Mo(110) (clean surface), W atom (in Cl2W; bonded to 2 Cl, and to 4 Mo of the surface) of reacted WCl6 (split into Cl2W (on Mo) and 4 × Cl (on Mo)), 0.89 nm⁻² coverage by r²SCAN+rVV10 (remark: other products may be lower) → smallest bonded W–Cl distance 2.28 Å, d$_{max}$(W–Cl) 2.52 Å, distance from W to the nearest surface Mo atom 2.47 Å, d$_{max}$(W–Mo_surf) 3.06 Å, height h above the top non-H atom of the adsorbate-free slab 1.9 Å